Simulation summary

At the r²SCAN+rVV10 level, a surface Ge atom (bonded to 2 Si and Ge, and to Si of the adsorbate; 1.9 Å below the adsorbate-free surface's top heavy atom) beside reacted Si2H6 (split into ClH3Si (with Cl from the slab, with no bond to the surface) and SiH3 (on Ge)) on Si₀.₅Ge₀.₅(100)-(2×1) with the dangling bond of every dimer atom saturated by one Cl (areal coverage of 0.82 per square nanometer) (remark: one random arrangement of the alloy; other products may be lower) shows a length of the shortest germanium–silicon bond of 2.41 Å, a maximum bond distance r_max(Ge–Si) of 2.46 Å, a bonded Ge–Ge distance of 2.46 Å and a Ge(surface)-Si(adsorbate) bond distance of 2.39 Å.
At the PBEsol on HSE06 geometries level, a sulfur–titanium defect pair (S_O–Ti_Hf) in m-hafnium oxide (charge -2, spin 1, on the O site with 3 Hf at a mean 2.08 Å, about C1 symmetry, nucleus: O with 3 Hf at 2.10 to 2.15 Å and 1 Ti at 2.22 Å, 2.22 Å from the atom with the most spin) shows a ¹⁷O A_iso of 1.52 MHz, an anisotropic ¹⁷O hyperfine coupling constant b (A∥ = a + 2b) of 1.47 MHz and a ∫(ρ↑ − ρ↓) dV over the atom's Voronoi cell of 0.049 electrons.
At the rev-vdW-DF2 on r²SCAN+rVV10 geometries level, the reaction Si-C + CH3OH → Si-OCH3 + H-C of one molecule with one Si-C bond in organosilicate glass (SiCOH) with CH2 as a quarter of its bridges (modelled as Si32C16O48H32) (at one 1.88 Å bond picked as typical, with the attacked Si bonded to 2 O and 2 C, and the leaving C to 2 H and 2 Si at angles of 107°, 108° and 118° to the bond) (remark: barely checked against measurements; the glass is a bond-switching model; probably about 0.2 eV too low, to judge by coupled cluster on molecules) shows an E(TS) − E(free molecule) − E(empty glass) of 1.83 eV and a barrier height from the molecule's lowest-energy configuration adjacent to the bond of 2.39 eV.
At the RPBE on r²SCAN+rVV10 geometries level, a shorted FeCAP made of (001)-oriented Pca21 HfO₂ and Mo(110) electrodes (8 cation planes thick, bcc Mo strained to fit the film, abrupt single-domain model, polarization counted from cubic fluorite, with 1/2 N added for each outermost cation at its top interface, polarized away from the top interface) (remark: not checked against measurements) shows a through-thickness electric field in the film (positive along P, negative against it) of 2.3 MV/cm.
At the r²SCAN level, an interstitial molybdenum atom in luzonite Ga₀.₇₅Al₀.₂₅As (No. 215) (ordered alloy) shows a net atomic charge of Mo from Bader analysis, defect charge state +2 of 0.55 e, a net atomic charge of Mo from Bader analysis, defect charge state +1 of 0.37 e and a net atomic charge of Mo from Bader analysis, defect charge state 0 of 0.20 e.
At the HSE06 level, P on O's site in MgZnO2 (Pmc21) (an ordered alloy, on the 2a site with 2 Mg + 2 Zn neighbours at a mean 1.98 Å, with the pure elements as reservoirs) (remark: not checked against measurements) shows a charge-state -1 formation energy (EF at the VB maximum) of 9.06 eV.
According to HSE06, an interstitial ruthenium atom in rhombohedral bismuth telluride (atoms exchanged with reservoirs of the pure elements) (remark: a lower state may be missing; a hybrid suits this metal reservoir poorly; not checked against measurements) has a formation energy ΔEf with the Fermi level at the center of the bandgap of 1.10 eV, a favored charge state for the Fermi level at the gap center of 2 e, a charge-state +2 formation energy (EF at the VB maximum) of 0.23 eV, a charge-state +1 formation energy (EF at the VB maximum) of 0.83 eV, a charge-state 0 formation energy (EF at the VB maximum) of 1.57 eV and a charge-state -2 formation energy (EF at the VB maximum) of 3.18 eV.
According to LAK ΔSCF on r²SCAN geometries, a Zn atom (neighbours O at 1.93, 1.93 and 1.99 Å; H at 1.70 Å; nearest metal Ga at 2.95 Å; 1.7 Å from the defect) at interstitial H (charge -1; as H on metal; nearest metals Zn at 1.7 Å, Ga at 1.7 Å, Ga at 2.7 Å, Zn at 2.8 Å and Zn at 3.1 Å) in amorphous ternary oxide containing gallium and zinc in a mole ratio of 1 to 2 (remark: not checked against measurements; a learned potential made the glass; usually not the lowest form at this charge; without the cell's charged background, about 0.2 eV higher per unit of positive charge) has a core-electron binding energy shift ΔCEBE of Zn 2p from the Zn mean in the defect-free film of 0.11 eV.